Computed values

* cubic HfCu4Se4 [P-43m, no. 215]: r2SCAN meta-GGA shear modulus 31 GPa, tensile modulus 80 GPa